Computed values

Formula & Space group & Case & Theory & Remark & Lattice thermal conductivity κ$_L$ at 200 K [W/(m·K)] & Lattice thermal conductivity κ$_L$ at 400 K [W/(m·K)] & Lattice thermal conductivity κ$_L$ at 600 K [W/(m·K)] \\
\hline
3C-silicon carbide & F$\bar{4}$3m & Ni$_{Si}$, defect density 1e20 cm-3, -1 charge state, 3 unpaired spins, electron-phonon scattering not included & HSE06 (partly with r2SCAN force constants) + T-matrix and Boltzmann transport & the same calculation in r2SCAN missed its lab check on dopants that give free carriers; the defect's scattering is probably a little low; leaves out scattering by the defect's spin or reorientation; may not be converged in the phonon mesh; from a small supercell, whose images affect the defect strongly & 405 & 205 & 143 \\
cubic carbon (C) & Fd$\bar{3}$m & Mg$_{C}$, defect density 1e20 cm-3, +1 charge state, 3 unpaired spins, electron-phonon scattering not included & PBEsol (partly with r2SCAN force constants) + T-matrix and Boltzmann transport & the same calculation in r2SCAN missed its lab check on dopants that give free carriers; leaves out scattering by the defect's spin or reorientation; from a small supercell, whose images affect the defect strongly & 1050 & 523 & 433 \\